At the HSE06 level, a H interstitial defect adjacent to a Ga dopant on an Al site in 2H-AlN (charge 0, spin 1/2, about Cs symmetry, nucleus: Al with 4 N at 1.88 to 1.90 Å, 3.97 Å from the atom with the most spin, mean of 2 alike) (remark: this charge is never the stable one; the isotropic part lacks core polarization) shows an isotropic ²⁷Al hyperfine coupling a of 24.2 MHz and an axial ²⁷Al hyperfine coupling b (A∥ = a + 2b) of 2.64 MHz.
At the DD-PBE0 on HSE06 geometries level, C on Al's site next to Mg on Al's site in α-Al2O3 (space group R-3c) (charge +1, spin 1/2, about C1 symmetry, nucleus: Al with 6 O at 1.82 to 1.99 Å, 1.82 Å from the atom with the most spin) (remark: the isotropic part lacks core polarization) shows an isotropic ²⁷Al hyperfine coupling a of -27.9 MHz and an axial ²⁷Al hyperfine coupling b (A∥ = a + 2b) of 1.43 MHz.